DFT results

Calculations on TlYbF3 (Pm-3m) with r2SCAN yield a conduction-band effective mass of 0.45 mₑ.
Calculations on Mg2Sc2Co (I4/mmm) with PET-OMat-S (machine-learned potential) yield an E_form of -0.19 eV per atom.